DFT results

The (001) surface plane of Al1 Ga1 Ti1 in I4<sub>1</sub>/amd, tetragonal (18.0 Å film) was studied in r²SCAN+SOC, where its N(E) within ~0.2 eV of E<sub>F</sub> equals 0.419 states/eV per atom.
Within hybrid DFT (HSE06), a substitutional Ge impurity at the Sb site (Ge<sub>Sb</sub>) (site 2 of 4) in Al2 Ga1 P1 Sb2 in P1, triclinic (1 in 8) is found to have a calculated largest gap near E<sub>F</sub> of 0.648 eV and a calculated energy of the lowest unoccupied state relative to the highest occupied state of 0.000 eV.